First-principles data

compound & space group & system & theory & remark & result \\
\hline
Mg$_4$Zn$_3$ (0001) & P6$_3$/m, No. 176 & 9.2 Å thick layer & optB88-vdW & doubtful: it includes the strain energy of another functional's geometry & surface energy 0.8 J/m² \\
PdZrWSe6 & - & Cl substituting for Se (site 4 of 6) in a sheet, 1 in 18 & HSE06 & - & density of states within about 0.4 eV of the Fermi level 0.151 states/eV per atom \\
Ga$_7$P$_4$Sb$_3$ & Cm, No. 8 & As substituting for Sb (AsSb) (site 1 of 3), on 1 of 9 sublattice sites & HISS & - & calculated widest gap near the Fermi level 0.534 eV; calculated gap between filled and empty levels 0.534 eV \\
Ru$_4$IrNi$_2$ & P3m1, No. 156 & Mn substituting for Ni (MnNi) (site 4 of 4), 6.25% Mn doping & PBEsol & - & lattice constant a 2.668 Å; lattice constant c 28.97 Å; mean distance from the doped site to its 12 nearest neighbours 2.602 Å; change in volume per atom 0.105 % \\